Ir(111), with a quarter layer of O in fcc hollows (2×2), surface Ir atom (bonded to 9 Ir, and to Cl and Mo of the adsorbate; 1.1 Å below the adsorbate-free surface's top heavy atom) beside reacted MoCl5 (split into Cl4Mo (on Ir and O) and Cl (on Ir)), coverage 0.98 per nm² / PBEsol ΔSCF on r2SCAN+rVV10 geometries (remark: its lab check passed, but had no case like this; other products may be lower) / binding energy of the Ir 4f7/2 photoemission line (zero at the Fermi level, calibrated using one measured line) 60.49 eV / binding energy offset of the iridium 4f7/2 photoemission peak from the substrate's own peak -0.32 eV